First-principles data

* BeGeN2 (I-42d), C on N's site: r²SCAN with HSE06 band edges number of unpaired spins in charge state +1 2, number of unpaired spins in charge state 0 1, number of unpaired spins in charge state -1 0.00
* wurtzite GaN (P6$_3$mc, No. 186), vacancy–C complex ($\mathrm{V_{Ga}}$–$\mathrm{C_{Ga}}$): hybrid DFT (HSE06) total magnetic moment in charge state 0 2 μ_B, total magnetic moment in charge state -1 1 μ_B, total magnetic moment in charge state -2 0 μ_B
* monoclinic Nb6C5 (C2/m), dilute Si solute: DFT (r2SCAN) (remark: it replaces C; with a chemical potential of -1.19 eV for the replaced atom) E$_{sol}$ relative to the pure solute element 1.88 eV
* GaAl$_2$Sb$_3$ (Cc, No. 9), O-on-Sb substitution ($\mathrm{O_{Sb}}$), 4a (0.12, 0.25, 0.88), allowed μ$_i$ giving the lowest defect ΔH$_f$: r²SCAN+rVV10 with HSE06 band edges (remark: further charges may be stable) formation energy for E$_F$ in the middle of the band gap 2.95 eV
* wurtzite AlN (P6$_3$mc, No. 186), Zn–Be complex ($\mathrm{Zn_{Al}}$–$\mathrm{Be_{Al}}$): hybrid DFT (HSE06) (remark: shallow levels aren't counted) maximum stable defect charge q 1 e, lowest stable q -2 e
* Rh6GaAl5 (Cmmm), (021) surface, ending in half a plane of Rh over Al, Rh, Al, Rh, Al, Rh, Al, Rh and Al: DFT (r2SCAN) work function 4.57 eV
* theta-Al2O3 (C2/m), Si on Al's site next to a vacancy of Al: hybrid DFT (HSE06) (remark: the host may rearrange around Si_Al–v_Al(+2); shallow levels aren't counted) maximum stable defect charge q 2 e
* Mn3Sn2 (Pnma), (001) surface, ending in Sn over Mn: DFT (r2SCAN) work function 4.25 eV
* bcc Sb: r²SCAN+rVV10 enthalpy of formation 0.32 eV per atom [experiment: Sb (amorphous, IV, explosive): formation enthalpy = 2.54 kcal/mol (298 K, relative to crystalline Sb III)]
* SrSi$_x$Ge$_{1-x}$O$_3$ (x = 0.25) (C2/c, No. 15), random mixed crystal: hybrid DFT (HSE06) bandgap calculated with spin–orbit coupling (SOC) 5.40 eV, computed direct band gap 5.54 eV, computed bandgap bowing coefficient b 0.93 eV
* In$_2$GeSe (I$\bar{4}$2d, No. 122), self-localized electron: r²SCAN+rVV10 (remark: no self-trapped carrier was found) stabilisation energy of the self-trapped state 0.00 eV
* Cu$_2$CdGeTe$_2$Se$_2$(001) slab (Fmm2, No. 42), outermost layer half a plane of Cu, subsurface 2 Se and, on the other side, outermost layer half a plane of Cu, subsurface 2 Te: r²SCAN+rVV10 mean E$_{surf}$ 0.45 J/m^2, average of the principal surface stresses (mean of both faces, tension positive) 0.1 N/m